{"compound": "thermal ALD of Rh on Rh(111) from [RhCl(PF3)2]2, then chd", "system": "doses: 10 Pa for 2 s then 100 Pa for 10 s, with 5 s purges, chd: 1,3-cyclohexadiene", "method": "a mean-field microkinetic model on r²SCAN+rVV10//rev-vdW-DF2 (worse than guessing on published processes)", "remark": "this model missed its lab check; the slab's lower magnetic state isn't used; no growth of Rh, with solid C favoured; that may be false, as this functional puts deposition too far uphill; a gap in growth may be false, as a full layer can jam in the model", "net Rh growth per cycle (400 °C) [atoms/nm²]": 0.011}
{"compound": "thermal ALD growth of RhSi on silicon-terminated RhSi(011) (MnP structure type, b < a < c) from rhodium acetylacetonate, Rh(acac)3, followed by SiH4", "system": "doses: 10 Pa for 2 s then 100 Pa for 10 s, with 5 s purges, acac: acetylacetonate", "method": "a mean-field microkinetic model on rev-vdW-DF2 (worse than guessing on published processes)", "remark": "this model missed its lab check; growth from the precursor alone may be false; the model has no sink for the precursor's carbon, so any that stays limits growth; no growth of RhSi, with solid SiO2 favoured; that may be false, as this functional puts deposition too far uphill", "net Rh growth per cycle (300 °C) [atoms/nm²]": 0.096, "net Si growth per cycle (300 °C) [atoms/nm²]": 0.13}